DFT results

Within DFT-PBE, Fe_Mg in zinc-blende magnesium selenide (on 1 of 27 sublattice sites) (remark: doubtful: it includes the strain energy of another functional's geometry) is found to have a substitution energy of 2.9 eV. The (110) surface of chalcopyrite ZnSnP2 (space group I-42d) (6.0 Å film) was studied in PBEsol+D3 (remark: doubtful: the gap is so narrow that the bands may be crossed or inverted), where its calculated Eg^dir equals 0.509 eV. In experiments on bulk ZnSnP2 (chalcopyrite, I-42d), the band gap is 1.45 eV. Within PBE+D3(BJ), a two-dimensional crystal of CdCl2-type cadmium bromide (3L) is found to have a CBM depth below vacuum of 4.2 eV. Within PBE+D3(BJ), a sheet of Sb2STe2 (space group R3m) (1 layer) (remark: doubtful) is found to have an ionization energy of 4.8 eV. B_Si (site 1 of 2) in ordered Hf₀.₅Zr₀.₅SiO₄ (space group I4̄) (on 1 of 4 sublattice sites) was studied in PET-OMat-S+D3(BJ) (machine-learned potential), where its substitution energy equals 4.1 eV. Within AM05, a (112̄0)-oriented slab of nickel arsenide (about 7 Å thick, with iron in place of the outermost nickel) is found to have an electronic density of states near the Fermi level (within about 0.2 eV) of 0.771 states/eV per atom, a spin polarisation in the vicinity of the Fermi level of -24.07 % and a maximum spin magnetic moment on a single atom of 1.544 Bohr magnetons. Ta₂NbAl₉ (space group C2/m) was studied in DFT (LDA), where its lattice constant a equals 9.292 Å, its cell length b equals 3.802 Å and its unit-cell edge length c equals 11.39 Å. Within PW91, neutral V_Se in a sheet of HfSSe (36-site supercell) (remark: doubtful) is found to have a work function φ of 4.8 eV. Within DFT-PBEsol, GeSi2C2Sn (space group P3m1) is found to have an electronic density of states near the Fermi level (within about 0.4 eV) of 0.125 states/eV per atom. Within DFT-PBE, the (001) surface plane of NiAl₂ (space group Immm) (thickness t = 16.0 Å) is found to have a mean distance to the closest neighbouring atom of 2.558 Å, an extent of the slab's atomic coordinates along the surface normal of 14.76 Å and a smallest interatomic separation of 2.539 Å. Within DFT (LDA), a two-dimensional crystal of indium monotelluride is found to have an ionization energy of 5.6 eV. Within DFT-PBEsol, the (110) surface of CoPt2Ni (space group Pmmm) (4.3 Å film) is found to have a work function φ of 5.4 eV. Within DFT-PBE, a (110) film of PtGa (about 10 Å thick) is found to have a work function φ of 4.7 eV. HfZrGe2O8 (space group P422) was studied in DFT-PBE, where its calculated density equals 7.159 g/cm³, its mean distance to the closest neighbouring atom equals 1.876 Å, its lattice constant a equals 5.156 Å, its unit-cell edge length c equals 4.738 Å and its mean interatomic distance between germanium and its 4 nearest neighbouring atoms equals 1.808 Å. Within HSE06@PBE, the (100) surface plane of RbKS₃ (space group Cmc2₁) (thickness t = 11.0 Å) is found to have a CBM depth below vacuum of 2.8 eV. ordered In₀.₅Al₀.₅Sb (space group R3m) was studied in MACE-MPA-0 (machine-learned potential), where its cell volume per atom equals 33 A^3/atom.